Simulation summary

Calculations on V2SeS (Pmc21) with SCAN (remark: doubtful: it includes the strain energy of another functional's geometry) yield an enthalpy of mixing ΔH_mix from the Pnma end members VS and VSe of 26.05 meV/atom.